| formula | symmetry | case | functional | remark | result | lab value |
|---|---|---|---|---|---|---|
| ordered HfGa0.5Al0.5 | Fm-3m | - | LDA | - | N(E) within ~0.2 eV of E_F 1.054 states/eV per atom; ⟨v_F⟩ 4.298 10⁵ m/s | - |
| TaV2Ge6 | C222 | - | PBEsol | - | N(E) within ~0.2 eV of E_F 0.515 states/eV per atom; VRH shear modulus G 112.7 GPa; E_VRH 272.1 GPa; polycrystalline Poisson's ratio ν (Hill average) 0.207; v_L (polycrystal) 5.837 km s⁻¹; isotropic aggregate V_S 3.547 km s⁻¹ | - |
| NbAg2 | P6/mmm | at p = 12 GPa | r²SCAN | - | N(E) within ~0.2 eV of E_F 0.263 states/eV per atom; ⟨v_F⟩ 5.856 10⁵ m/s | - |
| Mg2LaAs2 | P-3m1 | - | BLYP | - | N(E) within ~0.2 eV of E_F 0.459 states/eV per atom | - |
| Bi2O2Te | I4/mmm | +1.6% biaxial strain in the (110) plane | PBEsol | - | N(E) within ~0.2 eV of E_F 0.067 states/eV per atom; total energy per atom referenced to zero strain 4.656 meV per atom; average in-plane normal stress (+ tensile, − compressive) 2.263 GPa | - |
| Na2Ag2Al | Immm | - | PBEsol | - | N(E) within ~0.2 eV of E_F 0.408 states/eV per atom; VRH shear modulus G 13.17 GPa; E_VRH 35.00 GPa; polycrystalline Poisson's ratio ν (Hill average) 0.329; v_L (polycrystal) 3.492 km s⁻¹; isotropic aggregate V_S 1.763 km s⁻¹ | - |
| La4SiGeS2 | I-4m2 | - | HSEsol | doubtful: the average over energy may be far from the value at the Fermi level itself, and can even change the other way | N(E) within ~0.2 eV of E_F 0.198 states/eV per atom | - |
| ScRh2Ni | P4/mmm | - | PBEsol | - | N(E) within ~0.2 eV of E_F 1.063 states/eV per atom; ⟨v_F⟩ 3.416 10⁵ m/s; VRH shear modulus G 88.46 GPa; E_VRH 230.7 GPa; C11 281.3 GPa; C12 145.3 GPa | - |
| PtCu3 | C2/m | lattice parameters set to PtAu3 values | HSE06 | - | N(E) within ~0.2 eV of E_F 0.281 states/eV per atom; ⟨v_F⟩ 8.850 10⁵ m/s | - |
| L12 MnNi3 | Pm-3m | +1.6% biaxial strain in the (001) plane, other dimensions held | r²SCAN | - | N(E) within ~0.2 eV of E_F 0.501 states/eV per atom; ⟨v_F⟩ 4.607 10⁵ m/s; spin polarization near the Fermi level -30.55 %; largest atomic spin magnetic moment 3.674 μB; total energy per atom referenced to zero strain 7.276 meV per atom; average in-plane normal stress (+ tensile, − compressive) 6.174 GPa | unstrained MnNi3 (Pm-3m): ordered moment 3.2 μB (for Mn, ordered alloy) |
| LaSc2Ga3 | P4/mmm | (001) biaxial strain, ε = -0.8% | r²SCAN | - | N(E) within ~0.2 eV of E_F 0.450 states/eV per atom; total energy per atom referenced to zero strain 0.894 meV per atom; average in-plane normal stress (+ tensile, − compressive) -0.861 GPa | - |
| SnSe | P63mc | lattice parameters set to GeSe values | HSE06 | - | N(E) within ~0.2 eV of E_F 0.270 states/eV per atom | - |
| YWO4 | Cmmm | - | mBEEF | - | N(E) within ~0.2 eV of E_F 0.404 states/eV per atom | - |
| PbGe | C2/m | at 2 GPa | r²SCAN | - | N(E) within ~0.2 eV of E_F 0.113 states/eV per atom | - |
| CaCuGeSi2 | I4mm | - | PBEsol | - | N(E) within ~0.2 eV of E_F 0.206 states/eV per atom; intraband plasma frequency ω_p (isotropic average) 5.526 eV; ω_p (basal plane) 6.516 eV; c-axis Drude plasma frequency 2.587 eV; orientation-averaged ρλ product 17.91 10⁻¹⁶ Ω m²; resistivity–mean free path product in the basal plane 13.37 10⁻¹⁶ Ω m² | - |
| MoAl | Cmmm | lattice parameters set to NbAl values | HSE06 | - | N(E) within ~0.2 eV of E_F 0.552 states/eV per atom; ⟨v_F⟩ 7.938 10⁵ m/s | - |